Simulation summary

At the r2SCAN meta-GGA level, the (110) surface of ScFe₂Si₂ (Pbcm, no. 57) (Si termination above Fe) shows a calculated electronic band gap of the surface of 0.00 eV.

According to r2SCAN meta-GGA, the (101) surface of Co₅Al₄Ge (P4/mmm, no. 123) (CoAl termination above CoAl and CoGe) has an isotropic surface stress f (tensile positive) of 2.1 N/m.

According to DD-RSH-CAM, substitutional Mg on the Sb site in orthorhombic Sb₂Se₃ (Pnma, no. 62) (4c lattice site at (0.03, 0.25, 0.17) in reduced coordinates) has a (+/-) defect level above the top of the valence band of 0.42 eV and a (+/-) defect level below the bottom of the conduction band of 0.96 eV.

At the HSE06 hybrid DFT level, the vacancy–H complex (V_O–Hᵢ) in ZnO shows a pair binding energy (> 0 is attractive) for (V_O-Hᵢ) (q = +3) formed from V_O (q = +2) + Hᵢ (q = +1) of -0.66 eV.

At the HSE06 hybrid DFT level, Pr on Sr's site in Sr4AlNbO8 (P21/c) (site 4e at 0.21 0.22 0.55) (remark: further charges may be stable; 4f levels left out) shows a (+/0) defect level above the top of the valence band of 4.14 eV and a (+/0) defect level below the bottom of the conduction band of 0.47 eV.

At the r2SCAN meta-GGA level, the (32̄1̄2) surface of Sr₆YRh(BO₃)₆ (R3̄, no. 148) (O termination above O, O and O, from the bulk band edges) shows an ionization potential (IP) of 5.32 eV.

According to r2SCAN meta-GGA, the (10-11) surface of Mg2Cu3Si (P63/mmc) (ending in half a plane of MgCu over Mg) has a WF of 3.74 eV.

According to HSE06 hybrid DFT, the Li–W complex (Li_Zn–W_In) in InGaZnO₄ (P2/m, no. 10) (ordered alloy structure) (remark: shallow levels aren't counted) has a highest stable charge state of 2 e and a most negative stable charge state of 0 e.

At the r2SCAN meta-GGA level, the (001) surface of Ba₃Al₂Si₂ (Immm, no. 71) (Ba termination above Si) shows a displacement of surface barium atoms away from the middle of the slab of 0.02 Å.

According to r2SCAN meta-GGA, the (100) surface of SrNiSn₃ (I4mm, no. 107) (SrNiSn₃ termination above SrNiSn₃) has a displacement of surface nickel atoms away from the middle of the slab of -0.31 Å and a displacement of surface strontium atoms away from the middle of the slab of -0.09 Å.

At the r2SCAN with HSE06 band edges level, Na on K's site in K3NaTh2O6 (C2/c) (site 4c at 0.25 0.25 0, in the growth that favours it most) shows a formation energy in the 0 charge state with the Fermi level at the valence band maximum of 0.17 eV and a formation energy in the -2 charge state with the Fermi level at the valence band maximum of 11.44 eV.

At the r2SCAN with HSE06 band edges level, a Ga-on-Zn antisite defect in AgZn₂GaSe₄ (I4̄2m, no. 121) shows a (+/0) defect level above the top of the valence band of 1.82 eV and a (+/0) defect level below the bottom of the conduction band of 0.02 eV.